Computed values

## molybdenite (molybdenum disulfide) in P6₃/mmc, Re(Mo)–Hᵢ complex, 2H polytype, at the measured lattice, charge 0, Cs symmetry
RPBE results
H-S bond distance at the defect site: 1.411 Å